Computed values

[PBE0-D3(BJ)] gaseous SnMe3(OCH2CF3): Sn-C distance (centre to ligand) = 2.133 Å, Sn-O distance (centre to ligand) = 2.006 Å, intrinsic atomic orbital charge on the central Sn = 1.37 e, Bader charge on the central Sn = 1.80 e